First-principles data

Crystal & Symmetry & System & Functional & Remark & Result \\
\hline
alpha-quartz SiO2 & P3221 & Ag interstitial (Ag_i), charge +2, spin 1/2, about C2 symmetry, nucleus: Ag with 6 O at 2.06 to 2.50 Å, part of the defect and with the most spin & PBEsol on HSE06 geometries & - & spin-up minus spin-down electron count in the atom's Voronoi cell 0.425 electrons \\
a-HfO2 (6.7 OH/nm²) & - & reaction Hf(NMe2)4 → HfC8H24N4(H)* (in which the surface's O-H bond parts, with what it took from the surface in brackets; Hf(NMe2)4 = tetrakis(dimethylamido)hafnium) at a full inhibitor layer of pyrrole (bound by pyrrole + OH* → C4H4N* + H2O; 3.3 per nm²), less one molecule per cell,, in-plane cell area 1.19 nm², pressure of the gas 10 Pa & transition-state theory on optB88-vdW//r²SCAN+rVV10 & not checked against measurements; from a constrained structure, not a true saddle; one patch of a glass that a learned potential made; with estimated vibrations & log10 of the surface reaction rate constant relative to the adsorbed state, k in s⁻¹, T = 250 °C 13.0 \\
Sr-Hg-In compound SrHg2In2 & I4/mmm & r²SCAN geometry & LAK + Boltzmann transport with a constant mean free path & the same calculation in r2SCAN missed its lab check & apparent Hall density at T = 295 K based on the magnitude of the average RH 2.91 ×10²² cm⁻³; μ_Hall/ℓ (T = 295 K, MFP ℓ in nm) 1.42 cm² V⁻¹ s⁻¹ \\
monoclinic ZrO2 & P21/c & Al on Zr's site, charge +1, spin 1, about C1 symmetry, nucleus: O with 1 Al at 2.10 Å and 2 Zr at 2.28 to 2.41 Å, with the most spin & PBEsol on HSE06 geometries & a lower, rearranged state exists & ¹⁷O isotropic hyperfine coupling constant -13.1 MHz; oxygen-17 anisotropic hyperfine constant b, defined by A∥ = a + 2b -40.2 MHz; e²qQ/h for ¹⁷O -7.66 MHz; spin-up minus spin-down electron count in the atom's Voronoi cell 0.709 electrons \\
Al3Nb & I4/mmm & Al on Nb's site paired with one Nb vacancy, D022 structure & PBEsol + transition-state theory with r²SCAN vibrations & the same calculation in r2SCAN missed its lab check on diffusion in compounds & log10 Dd ∥ c (defect diffusivity in cm²/s, T = 300 °C) -47.7 \\
rutile TiO2 supercell (8 formula units) containing 1 oxygen vacancy and 2 La substituting for Ti & - & lowest-energy site configuration examined, film of (001) orientation biaxially strained to 0%, P1 space group, axes as in ideal rutile with b ≥ a & r²SCAN+rVV10 & this method missed its lab check; the rutile cell is partly reconstructed; r2SCAN+rVV10 missed a lab check of how strain shifts anatase's soft mode; undoped rutile TiO2 comes out much too soft & wavenumber of the soft transverse optical phonon polarised along a 182 1/cm; soft TO mode frequency for E ∥ b 315 1/cm; ω_soft (E ∥ c) 412 1/cm; soft-mode fraction of the ionic dielectric constant along a 0.14; soft-mode dielectric strength normalised to the sum over all polar phonons (E ∥ b) 0.11; relative contribution of the soft mode to the lattice dielectric constant along c 0.09 \\
gas-phase reaction TiCl4 + H2O → TiCl3(OH) + HCl & - & - & transition-state theory on PBE0-D3(BJ) & not checked against measurements; the barrier from the reactants' complex may be much higher & log10 of the reaction frequency per molecule (s⁻¹) in 100 Pa of co-reactant at 200 °C -0.8; log10 of the reaction frequency per molecule (s⁻¹) in 100 Pa of co-reactant at 300 °C -0.1; log10 of the reaction frequency per molecule (s⁻¹) in 100 Pa of co-reactant at 400 °C 0.5 \\
Mo(110) surface with a 1/2 ML (2×1) oxygen overlayer in threefold sites & - & Cl atom (in Cl3Si; bonded to Si; one of 3 alike) of reacted SiCl4 (split into Cl3Si (on O) and Cl (on Mo)), surface coverage 0.89 nm⁻² & PBEsol ΔSCF on r²SCAN+rVV10 geometries & its lab check passed, but had no case like this; other products may be lower & Cl 2p3/2 binding energy (referenced to the Fermi level, calibrated to one measured line) 200.21 eV \\
*MoO(NH3)Cl → *MoOCl + *NH3 on β-Mo2N(001) (Mo/N-terminated) & - & - & harmonic transition-state theory on rev-vdW-DF2 & this method missed its lab check on barriers & log10(k1/s⁻¹), forward step, T = 200 °C 7.1; log10(k1/s⁻¹), forward step, T = 300 °C 8.2; log10(k1/s⁻¹), forward step, T = 400 °C 8.9 \\
monoclinic Ga2O3 & - & Ga-site Bi (BiGa), charge +2, on the Ga site with 6 O at 1.94 to 2.07 Å, atom: O with 2 Ga at 1.89 to 2.01 Å and 1 Bi at 2.07 Å, 2.1 Å from the defect & r²SCAN ΔSCF & such values missed their lab check & O 1s core-level shift relative to the same site in the perfect crystal 1.32 eV; O 1s BE shift referenced to the mean over O sites in the pristine host 1.09 eV; initial-state O 1s binding-energy shift with respect to the corresponding site in the pristine crystal 1.79 eV; core-hole screening component of the oxygen 1s XPS chemical shift vs. the same crystallographic site in the defect-free crystal -0.47 eV \\
Ti & P63/mmc & Si randomly substituted for Ti, N_defects/N_sites = 6.2/100 & DFT (PBEsol) & - & root mean square deviation (RMSD) of atomic positions from the lattice sites 0.11 angstrom; largest principal strain against the perfect crystal at equal volume (in any cell, uncertain by up to 2 points) 0.5 % \\
a-In2O3 & - & O atom (neighbours In at 2.06 Å (which has 4 O), In at 2.21 Å (4 O), In at 2.24 Å (5 O); 2.84 Å from the defect) at an O vacancy (charge 0; the missing O was bonded to 3 In; nearest metals In at 1.7 Å, In at 2.0 Å, In at 2.6 Å, In at 3.8 Å and In at 3.8 Å), broadening of 1 eV, energy axis shifted so the ZnO peak matches experiment & r²SCAN with half a core hole & such values missed their lab check; a learned potential made the glass; it may ionize in a larger cell & X-ray absorption onset E_onset at the O K edge (0.25 Mb criterion) 530.04 eV; normalized first moment of the O K-edge XAS spectrum over 528–548 eV 537.96 eV; location of the 1st of 5 maxima in the O K-edge absorption cross-section 531.2 eV; energy of the 2nd of 5 peaks in the O K-edge XANES 535.1 eV; O K-edge photoabsorption peak location (no. 3 of 5) 536.7 eV; O K-edge NEXAFS peak position (4th of 5) 542.0 eV \\
brookite TiO2 alloyed with Sn on the Ti sublattice (1 Sn per 8 formula units) & - & cell and ions fully relaxed at 0 GPa, P1 & HSE06 on r²SCAN+rVV10 geometries & not checked against measurements; the brookite cell's phonons weren't tested & calculated energy gap 4.07 eV \\
gaseous ZnCp & - & name: (cyclopentadienyl)zinc & ωB97X-D3(BJ) & - & Hirshfeld charge on Zn 0.29 e; Hirshfeld fragment charge of Cp -0.29 e; Hirshfeld atomic spin population of zinc 0.87; Hirshfeld spin population on the Cp ligand 0.12 \\
surface reaction I2_ads → 2 I_ads at the Al/Rh-terminated (110) surface of RhAl & - & - & RPBE//rev-vdW-DF2 & no saddle, as the path falls straight to the products; a reactant or product has no intact minimum & barrier along the proposed path, relative to the gas-phase reactant -2.06 eV \\
bare NiSi(010), in the setting Pnma, whose b is the shortest axis & - & surface Ni atom (bonded to H and 4 Si, and to Si of the adsorbate; 0.2 Å above the adsorbate-free surface's top heavy atom) beside intact adsorbed SiH3, coverage 0.89 per nm² & RPBE ΔSCF on r²SCAN+rVV10 geometries & its lab check passed, but had no case like this; the thin slab distorts; the surface is metastable, as it has a lower form; its calibration, in a metal, may not carry over; at best metastable, as a reacted form is lower & Ni 2p3/2 binding energy (referenced to the Fermi level, calibrated to one measured line) 853.17 eV \\